Simulation summary

crystal  symmetry  system  theory  remark  result
monoclinic Cs2AsTe3  P21/c  neutral native cesium interstitial, 24-atom supercell, elemental reference states  HSE06  doubtful: it includes the strain energy of another functional's geometry  E_f -0.1 eV
tetragonal Zr4FeCu3  P4/mmm  -  r2SCAN  doubtful  K0 123 GPa